Simulation summary

Tb₃Cu₄Ge₄ (#71) was studied in r2SCAN, where its bulk elastic modulus equals 108 GPa.